Computed values

* Zr5AlPb3 (P6_3/mcm, No. 193), crystal structure from r2SCAN: LAK Sharvin conductance per unit area through the (0001) plane 0.461 ×10¹⁵ S/m², Sharvin conductance per unit area through the (10-10) plane 0.228 ×10¹⁵ S/m², Sharvin conductance per unit area through the (11-20) plane 0.229 ×10¹⁵ S/m², Sharvin conductance per unit area through the (10-11) plane 0.400 ×10¹⁵ S/m²
* initially bare AlN(10-10), after adsorbing 3.2 HCl per nm², removal of one surface atom as AlCl3(g), 0.93 nm² cell: rev-vdW-DF2//r²SCAN+rVV10 (remark: not checked against measurements; an upper bound) removal energy at the easiest site found, with any ligands taken from the surface 7.07 eV
* Br⁻ production by DEA to gas-phase CH2BrI with CH2I as the neutral fragment: r²SCAN-D4//ωB97X-D3(BJ) (remark: not checked against measurements) thermodynamic energy threshold E_thr at 0 K -0.72 eV
* N adatom on Ir(111) precovered with 13.6 F atoms per nm², lateral cell area: 1.03 nm²: rev-vdW-DF2 shortest N–Ir bond length between adsorbate and surface 1.88 Å
* one Pt atom on free-standing pristine monolayer 1T-ZrS2, where it lands: r²SCAN+rVV10 (remark: this method missed its lab check) out-of-plane distance from the centre plane of the sheet 1.92 Å
* monoclinic hafnium oxide, Al atom occupying a Hf lattice site (Al_Hf), charge -1, atom: O with 3 Hf at 2.05 to 2.10 Å, 2.8 Å from the defect: PBEsol ΔSCF on r²SCAN geometries (remark: such values missed their lab check) O 1s binding energy shift with respect to the corresponding site in the pristine bulk -0.82 eV, O 1s BE shift referenced to the mean over O sites in the pristine host -0.58 eV
* a-InGaO (In:Ga = 1:1), In atom (bonded to 5 O; to 6 O without the defect; 3.55 Å from the defect) at interstitial H (charge -1; as H on metal; nearest metals In at 1.8 Å, Ga at 2.7 Å, In at 2.8 Å, Ga at 2.9 Å and Ga at 3.1 Å): r2SCAN (remark: such values missed their lab check, which had only other elements; a learned potential made the glass; usually not the lowest form at this charge) C_Q(¹¹⁵In) -319 MHz, asymmetry parameter of the nuclear quadrupole interaction 0.81
* the reaction AlH3(N(CH3)3)* → AlH2(N(CH3)3)* + H* on Al-terminated Al3Ti(110): harmonic transition-state theory on optB88-vdW//rev-vdW-DF2 (remark: the same calculation in rev-vdW-DF2 missed its lab check on barriers) log10 of the rate constant of the forward reaction in s⁻¹ at 200 °C 12.3, log10 of the rate constant of the forward reaction in s⁻¹ at 300 °C 12.5, log10 of the rate constant of the forward reaction in s⁻¹ at 400 °C 12.6, base-10 logarithm of the per-site reverse rate constant in s⁻¹ at 300 °C and unit coverages 11.3, reactive sticking coefficient at 300 °C (log10) 0.0
* boron nitride (BN) (F-43m, No. 216), vacancy–vacancy defect pair (V_N–V_B), charge +2, spin 1, about C3v symmetry, nucleus: N with 4 B at 1.56 to 1.58 Å, 2.47 Å from the atom with the most spin, mean of 6 alike: PBEsol on HSE06 geometries ¹⁴N Fermi contact hyperfine constant 2.43 MHz, axial part b of the ¹⁴N hyperfine interaction (A∥ = a_iso + 2b) 1.22 MHz, ¹⁴N quadrupole coupling constant e²qQ/h 0.30 MHz, local spin population from Voronoi analysis 0.038 electrons
* bare Pnma-NiSi(010) (shortest cell edge along b), surface Ni atom (bonded to 4 Si, and to Mg of the adsorbate; level with the adsorbate-free surface's top heavy atom) beside intact adsorbed MgCp2, coverage 0.89 × 10¹⁴ cm⁻²: r²SCAN on r²SCAN+rVV10 geometries (remark: the thin slab distorts; the surface is metastable, as it has a lower form; partly dissociated, with a bond stretched by over 18%; at best metastable, as a reacted form is lower) ground-state QTAIM charge of Ni -0.66 e, net Bader charge of the core-ionized nickel atom, core-hole charge included -0.22 e
* free-standing (101) slab of polar orthorhombic (Pca21) ZrO2 with 4 cation layers, P ∥ c, OH⁻(ads) on the P+ face and H⁺(ads) on the P− face, 1 of each per 37 Å² cell: one-shot HSE06 on r²SCAN+rVV10 orbitals and geometries (remark: not checked against measurements; sensitive to the arrangement of H) ionisation potential shift relative to the clean slab (measured from the bulk valence band maximum, averaged over the two faces) 0.12 eV
* cobalt disilicide (CoSi2) (Fm-3m, No. 225), Ti atom occupying a Co lattice site (Ti_Co), rich conditions defined by equilibrium with the elemental solids or by vacancy formation energies falling to zero, other intermetallic or compound phases disregarded: RPBE on r²SCAN geometries (remark: not checked against measurements) solution energy of Ti under Co-rich conditions, relative to bulk Ti 2.08 eV, solution energy of Ti under Si-rich conditions, relative to bulk Ti 0.85 eV
* Be/O co-substituted B1-Al0.75Sc0.25N (Be on 4.17% of cation sites, O on 4.17% of anion sites), stress-free, Al34Sc12Be2N46O2 SQS supercell, one configuration: r²SCAN+rVV10 ECN(O) 5.1, average first-shell bond length of O 2.117 Å, ECN(N) 5.6, average first-shell bond length of N 2.054 Å
* tantalum (Ta) (Im-3m, No. 229), constant hydrostatic P = 4 GPa, tension ∥ [111], other σij relaxed, σ and ε referenced to the state under P alone: r2SCAN (remark: the structure may change to another form before the highest stress; past the first instability in r2SCAN) length of the most stretched Ta–Ta bond at 22.5% tensile strain 3.482 Å, length of the most stretched Ta–Ta bond at 25% tensile strain 3.553 Å, length of the most stretched Ta–Ta bond at 27.5% tensile strain 3.624 Å, length of the most stretched Ta–Ta bond at 30% tensile strain 3.695 Å, length of the most stretched Ta–Ta bond at 32.5% tensile strain 3.766 Å, length of the most stretched Ta–Ta bond at 35% tensile strain 3.837 Å
* Heusler Cu2ZrAl (Fm-3m): RPBE a-axis length 6.302 Å; vs experiment: a = 6.215 Å (Cu2MnAl type)
* surface reaction HBr(ads) → Br(ads) + H(ads) on hexagonal MoSi2(10-11) with Si termination: harmonic transition-state theory on r²SCAN+rVV10//rev-vdW-DF2 (remark: the same calculation in rev-vdW-DF2 missed its lab check on barriers) log10 of the rate constant of the forward reaction in s⁻¹ at 200 °C 11.7, log10 of the rate constant of the forward reaction in s⁻¹ at 300 °C 11.7, log10 of the rate constant of the forward reaction in s⁻¹ at 400 °C 11.7, reactive sticking coefficient at 300 °C (log10) -0.4
* gas-phase electron-impact dissociative ionization ZrClBr + e⁻ → Cl⁺ + ZrBr + 2e⁻: B2GP-PLYP-D3(BJ)//ωB97X-D3(BJ) (remark: not checked against measurements; a ground state's spin is unsure) thermodynamic energy threshold E_thr at 0 K 18.31 eV
* nickel monoaluminide (NiAl) (Pm-3m, No. 221), Zr atom occupying a Ni lattice site (Zr_Ni), rich conditions defined by equilibrium with the elemental solids or by vacancy formation energies falling to zero, other intermetallic or compound phases disregarded: r2SCAN (remark: not checked against measurements) solution energy of Zr under Ni-rich conditions, relative to bulk Zr 3.09 eV, solution energy of Zr under Al-rich conditions, relative to bulk Zr 2.03 eV
* initially bare Ge(100), with buckled dimers (p(2×2)), after adsorbing 1.6 Cl per nm², reaction HCl(g) → Cl(surface) + 1/2 H2(g), 1.28 nm² cell: rev-vdW-DF2//r²SCAN+rVV10 (remark: r2SCAN+rVV10 missed its lab check on metals) avg. reaction energy, zero to current coverage -1.16 eV
* rutile TiO2 with 1 Ta for Ti and 1 N for O in 8 formula units, lowest arrangement found, stress-free, space group Cm, the ideal rutile cell's axes a ≤ b, single domain at 0 K and fixed strain: r²SCAN+rVV10 with PBEsol's Born charges and ε∞ (remark: this method missed its lab check; the cell is polar, so this may be a frozen ferroelectric's response; undoped rutile TiO2 comes out much too soft) static relative permittivity εr (lowest principal value) 128, median eigenvalue of the static permittivity tensor εs 135, largest principal zero-frequency dielectric constant 183
* a-GaZnO (Ga:Zn = 1:1), Zn atom (bonded to 5 O at 1.93 to 2.40 Å), pristine structure from quench run 1: LAK on r²SCAN geometries (remark: such values missed their lab check; a learned potential made the glass; the sign means little, as η is near 1) electric quadrupole interaction constant C_Q(⁶⁷Zn) 16.0 MHz
* the transition state of the gas-phase silylation HfI4 + SiH4 → Hf(SiH3)I3 + HI, singlet path: ωB97X-D3(BJ) magnitude of the imaginary vibrational frequency 582 cm-1, Hirshfeld fragment charge (first reactant) 0.08 e
* (Zn, Hf)-codoped AlN in the rocksalt structure (12.5% and 12.5% of cation sites, respectively), stress-free, Al36Zn6Hf6N48 SQS supercell, one configuration: LDA (remark: not checked against measurements) a-axis lattice parameter 4.131 Å
* RuZn3 (I4/mmm, No. 139): rev-vdW-DF2 closest Ru-Zn contact 2.615 Å, nearest-neighbour Zn-Zn distance 2.655 Å
* TiO2 (anatase, 8 f.u.) with 2 of the Ti sites occupied by In and 1 of the O sites vacant, lowest-energy config. found, stress = 0, SG P1, ideal anatase axes, a ≤ b, single domain, const. strain, T = 0 K: PBEsol (remark: the same calculation in r2SCAN+rVV10 missed its lab check; the anatase cell is probably only metastable; the anatase cell is partly reconstructed) effective dielectric constant along the b axis over a ±1 MV/cm field range 26.1, electric-field-induced polarisation at 1 MV/cm along the stiffer of +b and −b 2.18 μC/cm², ESD at 1 MV/cm along b (stiffer bias polarity) 1.07 J/cm³, change in polarization on applying 1 MV/cm along the softer of the ±b directions 2.26 μC/cm², stored energy density at 1 MV/cm along the b axis for the softer field polarity 1.13 J/cm³
* (10-14) surface of MgCl2, reaction Mg(en)* + 2 Cl* → Mg vacancy + MgCl2(en)(g) (en = ethylenediamine) at a top Mg atom (originally bonded to 5 Cl), A = 1.56 nm² per surface cell: rev-vdW-DF2//r²SCAN+rVV10 (remark: not checked against measurements) energy required for desorption of the etch product 2.72 eV
* Al substituting for Ni at the coincidence interface of NiAl(110) with bcc Ta(110), most stable site, one antisite atom per 0.70 nm², matched at 2:3 surface cells, rotated by 0°, Ta strained by 0.1% and 0.1%: r2SCAN (remark: an idealized interface, with no sites tried inside the Ta) distance from the Al antisite atom to the nearest other Al atom 2.59 Å, r_min(Al-Ta), measured from the antisite atom 2.70 Å, r_min(Al-Ni), measured from the antisite atom 2.84 Å, net Bader charge of the antisite Al 0.02 e, Voronoi volume of the Al antisite 14.4 Å^3
* breakdown of CH2NC already adsorbed on Al/Co-terminated CoAl(110) into CH2* and CN*: rev-vdW-DF2 (remark: the program warned about an electronic state; the barrier may be far too high, as the path may not begin at the reactant's lowest pose) d(N–C) at the transition state for the bond being cleaved 1.79 Å, magnitude of the imaginary frequency at the transition state in the rigid-slab approximation 427 cm-1, Q_ads^TS (Bader, net) -1.24 e, ZPVE correction to the forward barrier height -0.07 eV
* bare Ru(0001), reaction [C2H3O2]* + HfCpCl3 → Cl* + [C2H3O2]Hf(C5H5)Cl2* (HfCpCl3 = trichloro(cyclopentadienyl)hafnium) at a full inhibitor layer of acetic acid (bound by AcOH → C2H3O2* + ½ H2; 7.6 per nm²), 1.57 nm² cell: optB88-vdW//r²SCAN+rVV10 (remark: not checked against measurements; a product has no bond to the surface, and might desorb) ΔE_rxn (separated reactants → adsorbed products) -0.98 eV
* an O vacancy near the interface of amorphous Al2O3 on amorphous InGaZnO4, 6.6 Å into the amorphous InGaZnO4 from interface 2, at a site bonded to 2 Ga + 1 In + 1 Zn: HSE06 (remark: one site in one model; one charge is only metastable; the glass itself may hold the carrier; includes a wider rearrangement of the stack; not converged with the cell's size; a lower structure may be missing; this method missed its lab check) defect level (+2/+1) above EV of a-InGaZnO4 2.76 eV, EC − Et (+2/+1, a-InGaZnO4) -0.13 eV, defect level (+2/+1) above EV of a-Al2O3 2.69 eV, EC − Et (+2/+1, a-Al2O3) 2.74 eV
* gaseous Cr(PF3)5: PBE0-D3(BJ) shortest Cr-P bond length (center to ligand) 2.135 Å, maximum centre–ligand Cr–P bond distance 2.200 Å, partial charge on the central Cr from IAO population analysis -0.27 e, QTAIM atomic charge q(Cr) at the central atom 0.62 e
* alpha-Al2O3 (R-3c), interstitial C, charge +1, spin 1/2, about C1 symmetry, nucleus: O with 1 C at 1.37 Å and 3 Al at 1.85 to 2.02 Å, 1.37 Å from the atom with the most spin: HSE06 (remark: this charge is never the stable one) spin-up minus spin-down p occupation in the atom's PAW sphere 0.042 electrons